Task: estimate the HSE06 result for MgCoP2O7 [P-1].
Answer: theoretical direct band gap 4.87 eV

Q: What does r²SCAN give for La8Co3Pd2 [C2/m]?
A: The electric field gradient Vzz at Pd is -3.84 ×10²¹ V/m², the ηQ(Pd) is 0.87, the magnitude of e²qQ/h at the Pd site is 61.3 MHz and the maximum palladium nuclear quadrupole resonance (NQR) frequency is 16.6 MHz.

Q: What does r²SCAN give for LaIrGe3 [I4mm]?
A: The ε2^inter(3 eV) is 17 and the ε2^inter(5 eV) is 11.

Task: estimate the HSE06 result for BaTi4O6 [Pmm2].
Answer: theoretical E_gap 0.3 eV

Q: What does r²SCAN give for VRh6Pt5 [Cmmm]?
A: The mean atoms-in-molecules (AIM) charge on V is 1.37 e, the mean atoms-in-molecules (AIM) charge on Rh is 0.03 e and the mean atoms-in-molecules (AIM) charge on Pt is -0.31 e.

Task: estimate the r²SCAN result for orthorhombic LaY2Ag4Sn4 [Immm, no. 71].
Answer: bulk modulus B0 78 GPa

Task: estimate the r²SCAN result for orthorhombic Pt6CuZn5 [Immm, no. 71].
Answer: electric field gradient Vzz at Cu -0.97 ×10²¹ V/m², ηQ(Cu) 0.43, magnitude of e²qQ/h at the Cu site 5.14 MHz and maximum copper nuclear quadrupole resonance (NQR) frequency 2.65 MHz

Task: estimate the r²SCAN result for triclinic CuNiSe2 [P-1, no. 2].
Answer: mean atoms-in-molecules (AIM) charge on Cu 0.47 e, mean atoms-in-molecules (AIM) charge on Ni 0.43 e and mean atoms-in-molecules (AIM) charge on Se -0.45 e